First-principles data

Pt2TaTe6 (#12) by DFT-LDA => electronic density of states near the Fermi level (within about 0.2 eV) 0.511 states/eV per atom
Sn2Ag3Ni3 (#25), using the Ni3Pd3Sn2 cell parameters by GGA-PBEsol => electronic density of states near the Fermi level (within about 0.2 eV) 0.515 states/eV per atom
Al3CuNiCo (#38) by GGA-PBEsol => electronic density of states near the Fermi level (within about 0.2 eV) 0.441 states/eV per atom
B2 ZnZr by optB88-vdW => electronic density of states near the Fermi level (within about 0.2 eV) 0.315 states/eV per atom, Fermi velocity averaged over the Fermi surface 3.257 10⁵ m/s
Sn2Pb2Ti2Zr (#69) by LAK => electronic density of states near the Fermi level (within about 0.2 eV) 0.673 states/eV per atom
Ga4InP2Sb3 (#160), +1.5% equibiaxial strain in (0001) by PW91 => electronic density of states near the Fermi level (within about 0.2 eV) 0.035 states/eV per atom
hafnium(III) nitride (#216) by GGA-PBEsol => electronic density of states near the Fermi level (within about 0.2 eV) 0.320 states/eV per atom, Fermi velocity averaged over the Fermi surface 7.443 10⁵ m/s
NiRuPd2Ge2 (#187), external pressure of 2.5 GPa by GGA-PBE => electronic density of states near the Fermi level (within about 0.2 eV) 0.544 states/eV per atom
Zn6VTi (#123) by r²SCAN => electronic density of states near the Fermi level (within about 0.2 eV) 0.605 states/eV per atom
Hf2ZrSe4Te2 (C2/m), +2.4% biaxial strain in the (100) plane by PBE+D3(BJ) (remark: doubtful) => electronic density of states near the Fermi level (within about 0.2 eV) 0.132 states/eV per atom
HfNb2CN2 (Imm2), +1.2% uniaxial strain along [010] by GGA-PBEsol => electronic density of states near the Fermi level (within about 0.2 eV) 0.322 states/eV per atom, strain energy 2.994 meV/atom, uniaxial stress σ (positive in tension) 7.175 GPa
BVO4 (#65), external pressure of 15 GPa by r²SCAN => electronic density of states near the Fermi level (within about 0.2 eV) 0.097 states/eV per atom
In2CO (#156) by LAK => electronic density of states near the Fermi level (within about 0.2 eV) 0.170 states/eV per atom, Fermi velocity averaged over the Fermi surface 4.256 10⁵ m/s
Ru5Nb2Ti3 (#10), uniaxially strained by -0.8% along [100] by r²SCAN => electronic density of states near the Fermi level (within about 0.2 eV) 0.618 states/eV per atom, strain energy 0.912 meV/atom, uniaxial stress σ (positive in tension) -2.247 GPa
CoPtSi2 (Pmc21) by r²SCAN => electronic density of states near the Fermi level (within about 0.2 eV) 0.194 states/eV per atom
Al2Zr5C3 (#166), uniaxially strained by -1.5% along [11-20] by r²SCAN => electronic density of states near the Fermi level (within about 0.2 eV) 0.279 states/eV per atom, strain energy 3.366 meV/atom, uniaxial stress σ (positive in tension) -4.331 GPa
TaNbN2 (C2/m), at 6 GPa by rSCAN => electronic density of states near the Fermi level (within about 0.2 eV) 0.299 states/eV per atom
Nb4CN2 (#139) by PW91 => electronic density of states near the Fermi level (within about 0.2 eV) 0.475 states/eV per atom
RhW (#187) by DFT-LDA => electronic density of states near the Fermi level (within about 0.2 eV) 0.816 states/eV per atom, Fermi velocity averaged over the Fermi surface 5.090 10⁵ m/s, modulus of rigidity (Hill average) 122.2 GPa, Hill-averaged Young's modulus 326.8 GPa, single-crystal elastic constant C11 466.2 GPa, single-crystal elastic constant C12 304.7 GPa
Pb2Ca (#194), -1% equibiaxial strain in (0001) by GGA-PBE => electronic density of states near the Fermi level (within about 0.2 eV) 0.442 states/eV per atom
ReWS2Te2 (#187) by rev-vdW-DF2 => electronic density of states near the Fermi level (within about 0.2 eV) 0.386 states/eV per atom
NiAs-type molybdenum mononitride (#194), external pressure of 7.5 GPa by GGA-PBE => electronic density of states near the Fermi level (within about 0.2 eV) 0.472 states/eV per atom, Fermi velocity averaged over the Fermi surface 6.901 10⁵ m/s
dialuminum tritelluride, freestanding sheet by GGA-PBEsol => electronic density of states near the Fermi level (within about 0.2 eV) 0.259 states/eV per atom
Nb4Cr2C3 (#164), using the Ta2Nb4C3 cell parameters by GGA-PBEsol (remark: doubtful) => electronic density of states near the Fermi level (within about 0.2 eV) 0.704 states/eV per atom